{"formula": "unsupported (110) nanosheet comprising 6 cationic layers of t-ZrO₂ (P42/nmc)", "case": "indexed with a = 3.6 Å, b = 3.6 Å, c = 5.2 Å, coverage of 1 HF per 26 Å² on each surface", "xc": "one-shot HSE06 on r²SCAN+rVV10 orbitals and geometries", "remark": "not checked against measurements; it may have no barrier to the lower form; sensitive to the arrangement of H; only metastable; the k-mesh can miss a band edge", "mean ionization potential (IP) of the top and bottom surfaces [eV]": 8.51, "mean electron affinity of the two faces [eV]": 2.91, "calculated band-gap energy (counting any surface states) [eV]": 5.61}
{"formula": "Pca2_1 HfO₂ (101) slab in vacuum (8 cation layers)", "case": "polar axis c, with 1 × (O²⁻ added on the positive face and O²⁻ taken off on the negative face) per 36 Å² cell", "xc": "one-shot HSE06 on r²SCAN+rVV10 orbitals and geometries", "remark": "not checked against measurements; the k-mesh can miss a band edge", "ionization potential E_vac − E_VBM at the positively polarized surface [eV]": 7.23, "ionization potential of the negatively polarized surface [eV]": 5.91, "electron affinity χ of the positively poled surface [eV]": 2.67, "electron affinity (EA) on the face with negative polarisation charge [eV]": 1.35, "calculated band-gap energy (counting any surface states) [eV]": 4.56}